[r2SCAN] Co6LiGe6 (space group P-31m, #162), Ge-site Ga (Ga_Ge) (site 3 of 3), sublattice concentration 1/18: lattice constant a = 5.006 Å, lattice constant c = 7.561 Å, mean distance from the doped site to its 8 nearest neighbours = 2.592 Å, change in volume per atom = 0.061 %
[rev-vdW-DF2] Ta3Nb4N7 (space group Amm2), Hf substituting for Nb (site 4 of 4), 25% Hf: density of states within about 0.4 eV of the Fermi level = 0.250 states/eV per atom
[PBEsol] Na2Te3Mo3O16 (space group C2), neutral O vacancy (site 1 of 8), 24-atom cell, from the pure elements: formation energy = 3.02 eV
[r2SCAN] Co3Rh(110) (space group P4/mmm, #123), slab thickness = 5.4 Å: density of states within about 0.2 eV of the Fermi level = 0.906 states/eV per atom, spin polarisation near the Fermi level = -60.22 %, largest spin moment on one atom = 2.088 μB
[HSE12s] Pb2BaC2O6F2 (space group R-3m, #166), free-standing 2D crystal, 3 monolayers: computed smallest direct gap = 5.577 eV
[r2SCAN+D3(BJ)] Bi2Ca2Se5 (space group P-3m1, #164), Bi-site Cd (Cd_Bi), sublattice concentration 1/8: substitution energy = 0.61 eV
[HSEsol] Ru2YbSi2, thin (100)-oriented layer, thickness t ≈ 8 Å: work function = 4.46 eV
[mBEEF] Ir3Ru(110) (space group P4/mmm, #123), slab thickness = 5.7 Å (remark: doubtful: it includes the strain energy of another functional's geometry): surface energy = 3.28 J/m²
[PET-MAD-S 1.6 (machine-learned potential)] Cs5HF4 (space group I4/m, #87): formation energy = -2.35 eV per atom
[HSE06] SnBePAs (space group I212121, #24), Sn-site In (In_Sn), sublattice concentration 1/10: computed widest gap near the Fermi level = 1.359 eV, computed gap between filled and empty levels = 0.000 eV
[HSE06] Ru4SbAs3S4 (space group P1): energy of mixing from RuAsS and RuSbS in the P21 structure = 31.27 meV/atom
[HSE06] Ti3Ag2 (space group I4/mmm), neutral Ti vacancy (next to 8 Ti), 25-atom cell, Ag-rich (remark: doubtful: it includes the strain energy of another functional's geometry): formation energy = 1.75 eV